| formula | symmetry | case | method | calculated band gap [eV] |
|---|---|---|---|---|
| trigonal Nb₂SrBa₃O₉ | P-3m1 | ε = +3% along [11-20], all other strain components zero | HSE06 | 4.3 |